First-principles data

formula; case; functional; remark; result
P_Mo at the coincidence interface of tetragonal MoSi2(110) with elemental Ru(0001); Γ = 1/1.24 atoms/nm², 7:19 interface supercell, twisted by 4.2°, Ru lattice strained 1.6% and 1.3%; PBEsol; "the same calculation in r2SCAN missed its lab check; an idealized interface, with no sites tried inside the Ru; the conductor would break within itself first"; effect of solute on work of separation, per solute atom, Rice-Wang (positive = cohesion-enhancing, negative = embrittling), Ru-side fracture surface carrying the solute -2.75 eV
Bi at the coincidence interface of Cu(111) with Ti(0001); one solute atom per 0.66 nm², matched at 4:3 surface cells, rotated by 30°, Ti strained by -0.6% and -0.6%; PBEsol; "the same calculation in r2SCAN missed its lab check; an idealized interface, with no sites tried inside the Ti; the conductor would break within itself first"; effect of solute on work of separation, per solute atom, Rice-Wang (positive = cohesion-enhancing, negative = embrittling), Cu-side fracture surface carrying the solute -2.14 eV
Ar at a Σ = 13 (320)[001] symmetric tilt GB in face-centred cubic Cu; one solute per 0.69 nm² of boundary area; r2SCAN; only its sign was checked against measurements; "Rice-Wang strengthening energy per solute atom (positive = strengthening, negative = embrittling), solute in its most stable site on either fracture surface -4.44 eV; ΔW_sep (solute at its lowest-energy fracture-surface site) -1.03 J/m²"
H_i at the tetragonal MoSi2(110)/N-terminated WC-type TaN(0001) coincidence-lattice interface; one impurity atom per 0.71 nm², near-coincidence match of 4:9 surface cells, in-plane rotation 0.1°, misfit accommodated by straining TaN 2.8% and 2.5%; r2SCAN; "this method missed its lab check; an idealized interface, with no sites tried inside the TaN; the fracture surfaces are metastable; the host has moments that may be an artifact"; "solute-induced change in the work of separation per solute atom in the Rice-Wang model, solute on the MoSi2 side after fracture (negative = embrittling) -0.48 eV; change in interfacial work of separation ΔW_sep per area, solute on the MoSi2 side after fracture -0.11 J/m²"
B in place of Si at the coincident-lattice interface between the Si-terminated (111) face of NiSi2 and the O-terminated (0001) face of α-quartz SiO2; one impurity atom per 0.88 nm², near-coincidence match of 7:4 surface cells, in-plane rotation 19.1°, misfit accommodated by straining SiO2 2.4% and 2.4%; r2SCAN; "this method missed its lab check; an idealized interface, with no sites tried inside the SiO2; the partner has distorted; the conductor would break within itself first; the bare oxygen-rich face may have a lower form"; "solute-induced change in the work of separation per solute atom in the Rice-Wang model, solute on the NiSi2 side after fracture (negative = embrittling) 0.14 eV; change in interfacial work of separation ΔW_sep per area, solute on the NiSi2 side after fracture 0.03 J/m²"
P at the coincidence interface of Cu(111) with Ta-terminated rock-salt TaN(111); one solute atom per 0.72 nm², matched at 13:9 surface cells, rotated by 13.9°, TaN strained by -2.3% and -2.3%; r2SCAN; "this method missed its lab check; an idealized interface, with no sites tried inside the TaN; the partner has distorted; the conductor would break within itself first"; "solute-induced change in the work of separation per solute atom in the Rice-Wang model, solute on the TaN side after fracture (negative = embrittling) -1.60 eV; change in interfacial work of separation ΔW_sep per area, solute on the TaN side after fracture -0.36 J/m²"
Ti substituting for Al at the coincidence interface of Al3Sc(111) with N-terminated WC-type TaN(0001); one solute atom per 0.87 nm², matched at 1:4 surface cells, rotated by 0°, TaN strained by -1.6% and -1.6%; PBEsol; "the same calculation in r2SCAN missed its lab check; an idealized interface, with no sites tried inside the TaN; a lower, rearranged form isn't counted; the conductor would break within itself first; the fracture surfaces are metastable"; solute-induced change in the work of separation per solute atom in the Rice-Wang model, solute on the TaN side after fracture (negative = embrittling) -2.35 eV
tetragonal MoSi2(110) ∥ TiN(001) coincidence interface with Sb on an Si site; one impurity atom per 1.06 nm², near-coincidence match of 6:12 surface cells, in-plane rotation 1.7°, misfit accommodated by straining TiN 2.7% and -3.8%; RPBE; "the same calculation in r2SCAN missed its lab check; an idealized interface, with no sites tried inside the TiN"; solute-induced change in the work of separation per solute atom in the Rice-Wang model, solute on the TiN side after fracture (negative = embrittling) 0.26 eV
interstitial B at the coincidence interface of Si-terminated NiSi2(111) with N-terminated TiN(111); one solute atom per 0.88 nm², matched at 7:12 surface cells, rotated by 10.9°, TiN strained by -2.8% and -2.8%; PBEsol; "the same calculation in r2SCAN missed its lab check; an idealized interface, with no sites tried inside the TiN; the conductor would break within itself first; the fracture surfaces are metastable"; solute-induced change in the work of separation per solute atom in the Rice-Wang model, solute on the NiSi2 side after fracture (negative = embrittling) 0.92 eV
substitutional Ta on the Ru site at the Σ3 (111)[1-10] symmetric tilt grain boundary of CsCl-type RuAl; one solute per 0.62 nm² of boundary area; r2SCAN; "not checked against measurements; the fracture surfaces are metastable"; "Δ(2γ_int) per solute atom in the Rice-Wang model, solute in the as-cleaved position (negative = embrittling) -0.18 eV; change in work of separation per unit area (solute left in its as-cleaved position) -0.05 J/m²; free surface segregation energy E_seg (bulk RuAl substitutional reference, solute not moved from its as-cleaved site, exothermic negative) -0.62 eV"
Sb on the Si sublattice at the coincidence interface of Si-terminated CoSi2(111) against a graphene bilayer; 1 solute per 1.10 nm², 3:7 surface-cell coincidence, twist 10.9°, graphene strain 0.1% and 0.1%; RPBE+D4; "the same calculation in r2SCAN missed its lab check; an idealized interface, with no sites tried inside the graphene"; change in ideal cleavage energy per impurity atom with the impurity staying on graphene (Rice–Wang, negative if weakening) 5.01 eV
silicon segregated at the Rh(111)∥TiN(001) coincidence interface; one impurity atom per 1.00 nm², near-coincidence match of 16:11 surface cells, in-plane rotation 4.3°, misfit accommodated by straining TiN 2.4% and -0.8%; PBEsol; "the same calculation in r2SCAN missed its lab check; an idealized interface, with no sites tried inside the TiN"; effect of solute on work of separation, per solute atom, Rice-Wang (positive = cohesion-enhancing, negative = embrittling), Rh-side fracture surface carrying the solute -0.30 eV